Calculated properties

lone Sb adatom at a step of Ni(100) whose edge runs along a close-packed row by transition-state theory on RPBE (remark: the same calculation in r2SCAN+rVV10 missed its lab check on barriers) => rate constant k(25 °C) per path for terrace hops 0.62 s⁻¹, rate constant k(100 °C) per path for terrace hops 210 s⁻¹, rate constant k(250 °C) per path for terrace hops 160000 s⁻¹, rate constant k(400 °C) per path for terrace hops 6.5e+06 s⁻¹